Computed values

## K3Tl3SnBr8 (R-3m)
HSE06 results
computed band gap: 3.68 eV

## AlInZnTe4 (I-4, no. 82)
r²SCAN+rVV10 results
hole effective mass in the ab plane: 0.50 mₑ
m_h* (∥ c): 0.64 mₑ

## PdFeLa2N (P4/mmm, no. 123)
r²SCAN results
modulus of rigidity (G): 40.0 GPa
E: 105 GPa
Poisson ratio (ν): 0.31
theoretical density: 7.44 g/cm3
bulk modulus under hydrostatic loading: 93.5 GPa
A^U: 1.1

## Sc3NiIr2Sn3 (P-62m)
r²SCAN results
bulk modulus B: 136 GPa